DFT results

Q: What does AM05 give for a Hf atom occupying an Y lattice site in YRhH$_{6}$ (R$\bar{3}$m) (substitution level 1/8) (remark: doubtful: it includes the strain energy of another functional's geometry)?
A: The ΔE$_{sub}$ is 2.55 eV.